DFT results

compound & symmetry & case & theory & remark & calculated band gap [eV] & expt. \\
\hline
tetragonal Pt$_{8}$Ge & I4/mmm & (001) facet, d$_{slab}$ = 4.0 Å & DFT (PBEsol) & - & 0.0 & - \\
Sc2InGa2N5 & C2/m & (010) surface, 9.0 Å film & HSE06 hybrid DFT & - & 2.5 & - \\
orthorhombic ordered Cd$_{0.2}$Hg$_{0.6}$Zn$_{0.2}$Te & Imm2 & - & HLE16 & - & 0.4 & - \\
hexagonal NiIn$_{6}$Bi$_{2}$ & P$\bar{6}$2m & (10$\bar{1}$0) facet, d$_{slab}$ = 20.6 Å & r2SCAN+rVV10 & - & 0.0 & - \\
cubic LiZrRhPb & F$\bar{4}$3m & - & HISS+SOC & - & 1.6 & - \\
monoclinic ordered Cd$_{0.75}$Zn$_{0.25}$S$_{0.75}$Te$_{0.25}$ & Cm & (010) facet, d$_{slab}$ = 4.1 Å & HISS & - & 3.7 & - \\
tetragonal U$_{2}$PtC$_{2}$ & I4/mmm & (110) facet, d$_{slab}$ = 4.9 Å & MVS & - & 0.0 & bulk U2PtC2 (tetragonal, I4/mmm): band gap 0 eV (a metal, no gap) \\
Pd$_{4}$Au$_{3}$ & - & (001) thin film, around 10 Å thick, {110} surface in the parent cubic setting, substitutional Ag on the outermost Pd sites & HSE06 hybrid DFT & - & 0.0 & - \\
tetragonal MgZn$_{2}$Te$_{3}$ & I$\bar{4}$m2 & (100) facet, d$_{slab}$ = 4.4 Å & HSE06 hybrid DFT & - & 3.2 & - \\
trigonal MgYAlGe$_{2}$ & P3m1 & - & MVS & - & 0.0 & - \\
orthorhombic In$_{3}$As$_{2}$Sb & Cmc2$_{1}$ & (110) facet, d$_{slab}$ = 13.0 Å & r2SCAN meta-GGA & - & 1.0 & - \\
YCoRuGe2 & I-4m2 & (100) surface, 4.0 Å film & HSE06 hybrid DFT & - & 0.0 & - \\
orthorhombic SrGaBi & Pnma & (010) facet, d$_{slab}$ = 9.7 Å & PBEsol+D3(BJ) & doubtful: the gap is so narrow that the bands may be crossed or inverted & 0.1 & - \\
monoclinic Sr$_{5}$CaSeTe$_{5}$ & Cm & - & revPBE0 & - & 3.2 & - \\
YAu3Ga2 & C2/m & (110) surface, 8.5 Å film & HSE06 hybrid DFT & - & 0.0 & - \\
hexagonal Y$_{3}$PdZn$_{3}$Ge$_{2}$ & P$\bar{6}$2m & (10$\bar{1}$0) facet, d$_{slab}$ = 17.8 Å & HSE06 hybrid DFT & - & 0.0 & - \\